At the HSE06 level, tetragonal Y$_{4}$RuCu$_{3}$(1 1 0) surface (No. 123) (thickness t = 4.8 Å) shows a vacuum work function of 3.2 eV.
At the GGA-PBEsol level, tetragonal Cs$_{2}$CuAuI$_{6}$(1 0 0) surface (No. 139) (thickness t = 4.0 Å) shows a vacuum work function of 4.8 eV.
At the r²SCAN level, trigonal La$_{2}$Pd$_{6}$Zn(10$\bar{1}$0) surface (No. 164) (thickness t = 9.9 Å) (remark: doubtful) shows a vacuum work function of 3.2 eV.
According to r²SCAN, cubic Ta$_{4}$InSe$_{4}$S$_{4}$(0 0 1) surface (No. 216) (thickness t = 5.2 Å) has a vacuum work function of 4.6 eV.
At the r²SCAN level, rhombohedral Ta$_{6}$Al$_{7}$(10$\bar{1}$1) surface (No. 166) (thickness t = 4.4 Å) shows a vacuum work function of 4.1 eV.
According to GGA-PBEsol, tetragonal Ti$_{2}$WSi$_{2}$(1 0 0) surface (No. 127) (thickness t = 9.7 Å) has a vacuum work function of 4.3 eV.
At the LDA level, hexagonal ScZr$_{8}$(10$\bar{1}$0) surface (No. 191) (thickness t = 14.9 Å) shows a vacuum work function of 3.7 eV.
At the LDA level, tetragonal Y$_{5}$RhAu$_{4}$(1 1 0) surface (No. 123) (thickness t = 9.9 Å) shows a vacuum work function of 3.0 eV.
According to r²SCAN-L, the (110) surface of ScPd2Ga (Fm-3m) (20.0 Å film) has a vacuum work function of 3.9 eV.
According to optB88-vdW, orthorhombic WPt$_{3}$(1 0 0) surface (No. 59) (thickness t = 4.5 Å) has a vacuum work function of 5.7 eV.
According to GGA-PBEsol, orthorhombic Ti$_{3}$C$_{2}$N(0 1 0) surface (No. 71) (thickness t = 6.4 Å) has a vacuum work function of 3.8 eV.
According to r²SCAN, the (100) surface of Ca6GaAl (I4/mmm) (10.5 Å film) has a vacuum work function of 2.9 eV.
According to HSE06, the (001) surface of CaPd2Sn (Pmmn) (10.6 Å film) has a vacuum work function of 2.9 eV.
According to N12, tetragonal HfPd$_{2}$Ag(1 1 0) surface (No. 123) (thickness t = 4.8 Å) has a vacuum work function of 3.9 eV.
According to BLYP, rhombohedral MoPd$_{2}$(0001) surface (No. 166) (thickness t = 13.4 Å) has a vacuum work function of 3.9 eV.
According to LDA, a (101) film of Ca2ScPd3 (about 10 Å thick (on the ordered crystal's own axes)) has a vacuum work function of 3.5 eV.
At the r²SCAN level, cubic TiTaMoRh(1 1 0) surface (No. 216) (thickness t = 8.8 Å) shows a vacuum work function of 4.6 eV.
According to r²SCAN, a (100) film of Ba2Au5Ga (about 10 Å thick (on the ordered crystal's own axes), with Ag for the outermost Au) has a vacuum work function of 3.6 eV.
According to GGA-PBEsol, the (11-20) surface of Zr2Pd3NiAl2 (P3m1) (10.5 Å film) has a vacuum work function of 4.4 eV.
According to mBEEF, cubic Ti$_{3}$Te(1 1 1) surface (No. 221) (thickness t = 9.4 Å) has a vacuum work function of 3.9 eV.
According to GGA-PBEsol, hexagonal PtAg$_{5}$(10$\bar{1}$0) surface (No. 189) (thickness t = 17.0 Å) has a vacuum work function of 4.3 eV.
According to GGA-PBEsol, hexagonal MnCuGa(11$\bar{2}$0) surface (No. 194) (thickness t = 8.2 Å) has a vacuum work function of 4.8 eV.
At the GGA-PBEsol level, the (110) surface of FePt2 (I4/mmm) (9.6 Å film) shows a vacuum work function of 5.3 eV.
At the MS0 level, rhombohedral ScHfP$_{2}$(10$\bar{1}$0) surface (No. 166) (thickness t = 6.4 Å) shows a vacuum work function of 4.0 eV.